First-principles data

crystal	space group	system	functional	result
TeO3	R-3c	-	r2SCAN meta-GGA	magnetic moment per atom 0.0 Bohr magnetons per atom
ZrNb3C4	R-3m	compare: mixture	LDA against the same mixture relaxed again	E(compound) − E(competing-phase mixture) in DFT-LDA 9 meV atom⁻¹
K3NaP2O6F2(01-11) surface	P-3m1	-	r2SCAN meta-GGA	surface formation energy 0.4 J/m^2
Rb2HgSnSe4	I-42m	-	r2SCAN meta-GGA	calculated E_g 2.0 eV
Ag6VF12	R-3	(21-31) surface	r2SCAN meta-GGA	workfunction 6.3 eV
CdZnTeSe(11-20) surface	R3m	-	r2SCAN+rVV10	ionization energy 5.7 eV
MnGaAl	P4/nmm	double counting: fixed, bands: pbesol, kelvin: 600	PBEsol+DMFT at 600 K with a fixed double counting	proportion of states on the magnetic ions at the poorer edge of the DMFT band gap, defined as 0 if the gap is absent or set by a broad band 0.00 %; mean persistent Mn moment (DMFT) 2.26 μ_B
C6N4(1 1 -1) surface	P21/c	-	r2SCAN+D4	surface formation energy 0.1 J/m^2